First-principles data

near-interface oxygen vacancy in a-Al2O3/a-InGaZn4O7, 5.0 Å into the amorphous InGaZn4O7 from interface 2, at a site bonded to 1 Ga + 3 In + 1 Zn; HSE06 (remark: one site in one model; the glass itself may hold the carrier; not converged with the cell's size; a lower structure may be missing; this method missed its lab check; includes rebonding); mass-weighted displacement ΔQ between the charge states (+2/0) 16.8 amu^½ Å
indium gallium zinc oxide (P2/m), W replacing In paired with a H interstitial defect, with its cations ordered, on the In site with 6 O neighbours at a mean 2.19 Å, net spin 1 μB at charge +3 and 2 μB at charge +2; HSE06 (remark: the pair isn't bound at some charges); mass-weighted displacement ΔQ between the charge states (+3/+2) 1.92 amu^½ Å; largest displacement of an atom between the charge states (+3/+2) 0.09 Å
monoclinic hafnium(IV) oxide, Au interstitial defect, net spin 1 μB at charge +2 and 0 μB at charge +1; HISS (remark: one charge is never the lowest (negative U)); mass-weighted displacement ΔQ between the charge states (+2/+1) 13.64 amu^½ Å; largest displacement of an atom between the charge states (+2/+1) 0.90 Å
4H-carborundum, Re replacing Si, on the quasi-cubic site of Si, net spin 2 μB at charge +1 and 1 μB at charge 0; r2SCAN; mass-weighted displacement ΔQ between the charge states (+1/0) 1.37 amu^½ Å; largest displacement of an atom between the charge states (+1/0) 0.09 Å
beta-trisilicon tetranitride, Ag interstitial defect, net spin 1 μB at charge 0 and 0 μB at charge -1; HISS; mass-weighted displacement ΔQ between the charge states (0/-1) 2.17 amu^½ Å; largest displacement of an atom between the charge states (0/-1) 0.26 Å
quartz (silicon(IV) oxide) (P3221), As replacing Si paired with an O vacancy, net spin 0 μB at charge +1 and 1 μB at charge 0, in a metastable form at charge 0; r2SCAN; mass-weighted displacement ΔQ between the charge states (+1/0) 9.37 amu^½ Å; largest displacement of an atom between the charge states (+1/0) 0.87 Å
zinc-blende SiGe (F-43m), Se on Si's site, an ordered alloy, net spin 0 μB at charge +2 and 1 μB at charge +1; r2SCAN; mass-weighted displacement ΔQ between the charge states (+2/+1) 0.60 amu^½ Å; largest displacement of an atom between the charge states (+2/+1) 0.02 Å
diamond cubic elemental silicon, Bi at a substitutional site paired with a single vacancy, net spin 2 μB at charge +1 and 1 μB at charge 0; r2SCAN (remark: the spin is unsure; may be a broken-symmetry spin state); mass-weighted displacement ΔQ between the charge states (+1/0) 1.39 amu^½ Å; largest displacement of an atom between the charge states (+1/0) 0.08 Å
CuAu-I ordered In0.5Ga0.5As, In vacancy, net spin 2 μB at charge -1 and 1 μB at charge -2; DD-r2SCAN; mass-weighted displacement ΔQ between the charge states (-1/-2) 3.14 amu^½ Å; largest displacement of an atom between the charge states (-1/-2) 0.10 Å
β-gallium sesquioxide (C2/m), N interstitial defect, net spin 1 μB at charge +2 and 2 μB at charge +1, in a metastable form at charge +2; DD-r2SCAN; mass-weighted displacement ΔQ between the charge states (+2/+1) 5.70 amu^½ Å; largest displacement of an atom between the charge states (+2/+1) 0.59 Å
α-gallium mononitride, Ga-on-N antisite defect, net spin 1 μB at charge -1 and 0 μB at charge -2; DD-r2SCAN; mass-weighted displacement ΔQ between the charge states (-1/-2) 1.78 amu^½ Å; largest displacement of an atom between the charge states (-1/-2) 0.09 Å
zincblende gallium monoarsenide (F-43m), Ir interstitial defect, net spin 1 μB at charge +2 and 2 μB at charge +1; HSE06 (remark: the spin is unsure); mass-weighted displacement ΔQ between the charge states (+2/+1) 2.09 amu^½ Å; largest displacement of an atom between the charge states (+2/+1) 0.08 Å